First-principles data

| crystal | symmetry | system | functional | remark | mean transverse normal strain [%] |
|---|---|---|---|---|---|
| Ni₃FeLi₂O₈ | R3̄m, No. 166 | [0001] axis strained uniaxially by +1.5% | PBEsol | doubtful | -0.418 |
| InGa2Al3N6 | P3m1 | -1% uniaxial strain along [0001] | PBEsol | - | 0.232 |
| Si₂CGe | R3m, No. 160 | [0001] axis strained uniaxially by -1.5% | PBE | - | 0.808 |
| VTiO₄ | P4̄2₁m, No. 113 | [110] axis strained uniaxially by +3% | PBEsol | - | -0.292 |
| Al₃ScO₆ | R3, No. 146 | [0001] axis strained uniaxially by +1.2% | PBEsol | - | -0.233 |
| Sc₂O₂Te | I4/mmm, No. 139 | [001] axis strained uniaxially by -2% | PBE | - | 0.309 |
| Mn₂Ti | P6₃/mmc, No. 194 | [11̄00] axis strained uniaxially by +3% | PBEsol | - | -1.113 |
| wurtzite AlN | P63mc | +2.4% uniaxial strain along [11-20] | PBEsol | - | -0.640 |
| FeCoPtNi | Pmmm | -0.8% uniaxial strain along [001] | PBEsol | doubtful | 0.257 |
| InAgNi | P3m1, No. 156 | [11̄00] axis strained uniaxially by +2% | PBEsol | - | -0.900 |
| ScAgSe₂ | I4₁/amd, No. 141 | [110] axis strained uniaxially by +1% | PBE | - | -0.484 |
| Ga₂Co₆Mn₃Ge | P3̄m1, No. 164 | [112̄0] axis strained uniaxially by -3% | PBE | - | 0.966 |